DFT results

HSE06@PBE predicts that ordered Sn0.25Si0.75 in No. 115 ([110] axis strained uniaxially by +1.5%) has a calculated band gap of 0.74 eV.